When the (111) surface of Zr3O2 (space group Amm2) is calculated with PBEsol, the surface energy σ is 1.83 J/m².
When sillenite-type Bi₁₂TiO₂₀ is calculated with r²SCAN with independent particles and HSE06's gap, where absorption reaches 1 per μm (remark: by direct transitions alone, 0.40 eV above the indirect gap), the photon energy at α = 1 × 10⁴ cm⁻¹ is 4.04 eV.
When LiMg2RuH7 (space group P63/mmc) is calculated with the Bethe-Salpeter equation (on r²SCAN's bands), the S1 exciton binding energy (BSE) is 0.895 eV, the energy of the first bright exciton relative to the lowest singlet exciton is 681 meV, the energy spacing from the lowest singlet exciton (S1) to the first nondark one is 681 meV, the total oscillator strength of the first bright excitonic transition is 0.39 per nm³, the oscillator strength of the first bright exciton along its strongest polarization direction is 0.6 per nm³ and the ΔEST is 202.6 meV.
When the orthorhombic ordered Mg₀.₅Zn₁.₅NI(010) surface (space group No. 61) is calculated with r²SCAN+rVV10, the surface energy σ is 0.59 J/m².
When tetragonal Ti₅SiSb₂ (space group No. 140) is calculated with r²SCAN, from the optical spectrum, the free-carrier plasma energy is 2.50 eV.
When rhombohedral BaCo₂(PO₄)₂ (space group No. 148) is calculated with r²SCAN+U, the calculated density is 4.66 g/cm³ and the formation energy with respect to competing phases is -23 meV atom⁻¹.
When trigonal Ge₃W₄Se₃S₈ (space group No. 143) is calculated with HSE06, the calculated VBM–CBM gap is 1.60 eV.
When orthorhombic HgNiMn₂O₆ (space group No. 63) is calculated with r²SCAN+U, the max. atomic moment is 2.65 μB, the magnetic polarization J is 0.00 T and the energy of the lowest non-ferromagnetic order relative to the ferromagnetic state is -20 meV per magnetic atom.
When the tetragonal Ag₂HgSnS₄(001) surface (space group No. 121) is calculated with r²SCAN+rVV10, the surface energy σ is 0.39 J/m².
We ran HSE06 on monoclinic ordered Cs₂Hg₁.₅Zn₁.₅GeSe₆ (space group No. 15) and found that its calculated minimum direct band gap is 1.85 eV.
We ran r2SCAN on tetragonal Li₂₂BeCl₂₄ (space group No. 111) and found that its calculated VBM–CBM gap is 6.49 eV.
We ran r²SCAN+rVV10 on trigonal ThCu₂P₂ (space group No. 164) and found that its shear modulus μ is 40 GPa and its tensile modulus is 108 GPa.
We ran r2SCAN on hexagonal RaAl₁₂O₁₉ (space group No. 186) and found that its bulk elastic modulus is 205 GPa.
When trigonal ordered Ga₀.₇₅Al₀.₂₅Te₀.₂₅Se₀.₇₅ (space group No. 156) is calculated with r²SCAN+D4, the formation energy with respect to competing phases is 43 meV atom⁻¹.
We ran r2SCAN on CuInP4 (space group F222) and found that its shear modulus μ is 39 GPa and its tensile modulus is 97 GPa.
When orthorhombic Sc₆Ti₂O₁₃ (space group No. 38) is calculated with r2SCAN, the calculated minimum direct band gap is 3.87 eV.
When rhombohedral Ca₂Rh₃In (space group No. 166) is calculated with PBEsol, the logarithmic average phonon frequency ω_log is 11.2 meV, the defect-free London length λL is 64 nm, the clean-limit coherence length is 558 nm and the λ⟨ω²⟩ is 73 meV².
When rhombohedral ErOCl (space group No. 166) is calculated with r²SCAN+rVV10, the calculated density is 6.55 g/cm³ and the formation energy with respect to competing phases is -113 meV atom⁻¹.
We ran r2SCAN on the tetragonal K₄Zn₂Sn₁₂Ge₉(101) surface (space group No. 131) and found that its surface energy σ is 0.63 J/m².
When the rhombohedral TlGe₂PTe₄(0001) surface (space group No. 160) is calculated with r2SCAN (remark: may be polar), the surface energy σ is 0.16 J/m².
When tetragonal CoNi₂Pd (space group No. 123) is calculated with r2SCAN, the max. atomic moment is 2.12 μB, the magnetic polarization J is 0.96 T, the abs(P(EF)) is 72 % and the energy of the lowest non-ferromagnetic order relative to the ferromagnetic state is 85 meV per magnetic atom.
We ran r2SCAN on the orthorhombic Rb₂As₃(201) surface (space group No. 70) and found that its surface energy σ is 0.21 J/m².
We ran r2SCAN on orthorhombic ScPd₂Si (space group No. 63) and found that its calculated density is 7.47 g/cm³, its formation energy with respect to competing phases is 12 meV atom⁻¹, its cohesive energy is 5.16 eV per atom and its density of states at the Fermi energy is 0.39 per eV per atom.
When the tetragonal HgIn₂Te₄(001) surface (space group No. 111) is calculated with r²SCAN+rVV10 (remark: may be polar), the surface energy σ is 0.50 J/m².